{"compound": "beta-Mg2Si", "system": "electron transport", "method": "r2SCAN with spin–orbit coupling", "remark": "The undoped crystal's own electrons and holes change the coefficient by 10 μV/K or more up to 10¹⁹ per cm³ at 600 K and up to 10¹⁹ at 900 K, and the second set's often at heavier doping and lower temperature too. Those values hang on the gap, and on giving electrons and holes the same relaxation time. r2SCAN usually makes a gap too narrow. HSE06 gives these bands a gap of 0.55 eV", "maximum power factor divided by relaxation time at 300 K with a Seebeck coefficient magnitude of at least 100 μV/K [×10¹⁰ W/(m K² s)]": 7.7, "maximum power factor divided by relaxation time at 600 K with a Seebeck coefficient magnitude of at least 100 μV/K [×10¹⁰ W/(m K² s)]": 41}